Calculated properties

Q: What does r2SCAN give for Sn2ZnPdBa (No. 119)?
A: The imaginary part of the interband dielectric function at 0.5 eV is 48, the imaginary part of the interband dielectric function at 0.75 eV is 18, the imaginary part of the interband dielectric function at 1 eV is 12, the imaginary part of the interband dielectric function at 1.25 eV is 8.5, the imaginary part of the interband dielectric function at 1.5 eV is 10 and the imaginary part of the interband dielectric function at 2 eV is 18.

Q: What does r2SCAN give for the 193Ir Mössbauer spectrum of Ir2TiSi (Cmcm)?
A: The isomer shift at Ir nuclei with respect to a metallic Ir absorber is 0.03 mm/s.